At the PBEsol level, C<sub>3</sub>NbSi<sub>2</sub> (space group I-4m2) shows a DOS within ~0.2 eV of E<sub>F</sub> of 0.448 states/eV per atom, a G<sub>H</sub> of 77.57 GPa, an isotropic Young's modulus in the Voigt–Reuss–Hill (VRH) scheme of 206.8 GPa, an elastic stiffness constant C<sub>11</sub> of 384.3 GPa, an elastic stiffness constant C<sub>12</sub> of 73.00 GPa and an elastic stiffness constant C<sub>13</sub> of 157.0 GPa.

According to BLYP, CoSnO2 (space group P63/mmc) (on the lattice of CrSnO2) has a DOS within ~0.2 eV of E<sub>F</sub> of 0.169 states/eV per atom.

According to r2SCAN, Ge<sub>5</sub>Sn (space group Imm2) has a DOS within ~0.2 eV of E<sub>F</sub> of 0.009 states/eV per atom.

At the r²SCAN+rVV10 level, Ru2GeAl (space group P4/mmm) (on the lattice of Ru2GeSn) shows a DOS within ~0.2 eV of E<sub>F</sub> of 0.558 states/eV per atom and an average Fermi velocity of 4.413 10⁵ m/s.

According to AM05, TaCrC (space group P3m1) has a DOS within ~0.2 eV of E<sub>F</sub> of 0.431 states/eV per atom and an average Fermi velocity of 3.949 10⁵ m/s.

According to SOGGA11, AuMgPd (space group I4mm) has a DOS within ~0.2 eV of E<sub>F</sub> of 0.346 states/eV per atom and an average Fermi velocity of 7.896 10⁵ m/s.

At the PBEsol level, δ-Al<sub>3</sub>Ni<sub>2</sub> (-3% uniaxial strain along [11-20], other dimensions held) shows a DOS within ~0.2 eV of E<sub>F</sub> of 0.256 states/eV per atom, an elastic strain energy of 10.32 meV/atom and a uniaxial stress σ (positive in tension) of -8.378 GPa.

At the LDA level, Ru2Al3 (space group I4/mmm) (+2% uniaxial strain along [100], other dimensions held) shows a DOS within ~0.2 eV of E<sub>F</sub> of 0.273 states/eV per atom, an elastic strain energy of 5.600 meV/atom and a uniaxial stress σ (positive in tension) of 6.714 GPa.

At the HISS level, Ag<sub>3</sub>Pt<sub>4</sub> (space group I4/mmm) shows a DOS within ~0.2 eV of E<sub>F</sub> of 0.402 states/eV per atom.

According to PBEsol, Cr<sub>4</sub>TaTi (space group F-43m) has a DOS within ~0.2 eV of E<sub>F</sub> of 0.633 states/eV per atom, a G<sub>H</sub> of 90.38 GPa, an isotropic Young's modulus in the Voigt–Reuss–Hill (VRH) scheme of 240.8 GPa, an elastic stiffness constant C<sub>11</sub> of 347.9 GPa, an elastic stiffness constant C<sub>12</sub> of 184.3 GPa and an elastic stiffness constant C<sub>44</sub> of 96.56 GPa.

At the PBEsol level, VW (space group Fd-3m) (-0.75% biaxial strain in the (111) plane) shows a DOS within ~0.2 eV of E<sub>F</sub> of 0.861 states/eV per atom, an average Fermi velocity of 5.278 10⁵ m/s, an elastic strain energy of 1.542 meV/atom and a ⟨σ<sub>∥</sub>⟩ (tension positive) of -2.222 GPa.

At the HISS level, InTi<sub>2</sub>W (space group P4/mmm) shows a DOS within ~0.2 eV of E<sub>F</sub> of 0.398 states/eV per atom and an average Fermi velocity of 4.912 10⁵ m/s.